First-principles data

Crystal & Space group & Case & Method & Remark & DOS spin polarization near E_F [%] \\
\hline
FeSb2O6(1 0 0) & No. 136 & 7.0 Å film & N12 & doubtful & -56.71 \\
MoVSn2S8 & No. 156 & sulfur-site bromine (site 2 of 8), 1 in 32 & rVV10 & doubtful: the average over energy may be far from the value at the Fermi level itself, and can even change the other way & -7.76 \\